Q: What does MACE-MPA-0 (machine-learned potential) give for Ta5Ni8 [R-3m]?
A: The lowest optical phonon at the zone centre (negative if imaginary) is 67.00 cm⁻¹.

Q: What does PET-OMat-S (machine-learned potential) give for AuInSn [F-43m]?
A: The lowest optical phonon at the zone centre (negative if imaginary) is 100.5 cm⁻¹.

Q: What does PET-MAD-S 1.6 (machine-learned potential) give for Ti2TaCu6 [P6/mmm]?
A: The lowest optical phonon at the zone centre (negative if imaginary) is 41.32 cm⁻¹.

Task: estimate the SevenNet-0 (machine-learned potential) result for Sc6Zr2O [C2/m] (remark: doubtful: it relaxed to a cell whose proportions differ from the given one's by over 8%).
Answer: lowest optical phonon at the zone centre (negative if imaginary) 43.51 cm⁻¹

Task: estimate the GGA-PBEsol result for PdAuIn2 [P4/mmm].
Answer: lowest optical phonon at the zone centre (negative if imaginary) 58.85 cm⁻¹

Task: estimate the Stillinger-Weber (force field) result for CdZn4S2Te3 [R3m].
Answer: lowest optical phonon at the zone centre (negative if imaginary) 39.12 cm⁻¹

Task: estimate the GGA-PBEsol result for Ti5Ru4Cu [P4/m].
Answer: lowest optical phonon at the zone centre (negative if imaginary) 106.9 cm⁻¹

Task: estimate the PET-OMat-S (machine-learned potential) result for Co2Cu5 [C2/m].
Answer: lowest optical phonon at the zone centre (negative if imaginary) 109.8 cm⁻¹

Q: What does GGA-PBEsol give for CaCuBi [P4/nmm]?
A: The lowest optical phonon at the zone centre (negative if imaginary) is 26.13 cm⁻¹.

Q: What does SevenNet-0 (machine-learned potential) give for Co2Pd2Ni3 [Imm2]?
A: The lowest optical phonon at the zone centre (negative if imaginary) is 51.48 cm⁻¹.

Task: estimate the EAM (force field) result for Co3NiCu2 [P-6m2].
Answer: lowest optical phonon at the zone centre (negative if imaginary) 61.14 cm⁻¹

Q: What does GGA-PBEsol give for Au3Al2 [Pnma]?
A: The lowest optical phonon at the zone centre (negative if imaginary) is 34.96 cm⁻¹.

Q: What does MACE-MPA-0 (machine-learned potential) give for ZnP2 [Pna2_1]?
A: The lowest optical phonon at the zone centre (negative if imaginary) is 76.17 cm⁻¹.

Q: What does PET-OMat-S+D3(BJ) (machine-learned potential) give for Sr2Mn2SnO8 [C2/m]?
A: The lowest optical phonon at the zone centre (negative if imaginary) is 138.3 cm⁻¹.

Task: estimate the PET-MAD-S 1.6+D3(BJ) (machine-learned potential) result for Hf3S2Se2Te2 [C2].
Answer: lowest optical phonon at the zone centre (negative if imaginary) 60.12 cm⁻¹

Task: estimate the PET-OMat-S (machine-learned potential) result for Ca2MgNi2 [Immm].
Answer: lowest optical phonon at the zone centre (negative if imaginary) 128.3 cm⁻¹